r2SCAN + SOC run on RhRuMn6 [P4/mmm] finished: orbital moments (spins along c, Ru) = 0.005 μB, orbital moments (spins along c, Rh) = 0.023 μB, orbital moments (spins along a, Ru) = 0.004 μB, orbital moments (spins along a, Rh) = 0.014 μB
r2SCAN + SOC run on Ru3CrTi4 [P4/mmm] finished: orbital moments (spins along c, Cr) = -0.009 μB, orbital moments (spins along a, Cr) = -0.007 μB
r2SCAN + SOC run on orthorhombic NiMnSi finished: orbital moments (spins along b, Mn) = 0.015 μB, orbital moments (spins along a, Mn) = 0.015 μB
r2SCAN + SOC run on Rh9FeW2 [P4/mmm] finished: orbital moments (spins along a, Fe) = 0.075 μB, orbital moments (spins along b, Fe) = 0.078 μB
r2SCAN + SOC run on Ga2FeZr3Hf3 [P-62m] finished: orbital moments (spins along c, Hf) = -0.005 μB, orbital moments (spins along c, Zr) = -0.006 μB, orbital moments (spins along c, Fe) = 0.037 μB, orbital moments (spins along [210], Hf) = -0.008 μB
r2SCAN + SOC run on Pt2Rh2Ni5 [C2/m] finished: orbital moments (spins along [1 0 0.56], Rh) = 0.044 μB, orbital moments (spins along [1 0 0.56], Pt) = 0.114 μB, orbital moments (spins along b, Rh) = 0.065 μB, orbital moments (spins along b, Pt) = 0.112 μB
r2SCAN + SOC run on Co3FeZr4 [I4/mmm] finished: orbital moments (spins along c, Zr) = -0.014 μB, orbital moments (spins along a, Zr) = -0.015 μB, orbital moments (spins along a, Fe) = 0.025 μB
r2SCAN + SOC run on Pt9IrRh2 [P4/mmm] finished: orbital moments (spins along c, Rh) = 0.033 μB, orbital moments (spins along c, Ir) = -0.016 μB, orbital moments (spins along [110], Rh) = 0.038 μB, orbital moments (spins along [110], Ir) = 0.002 μB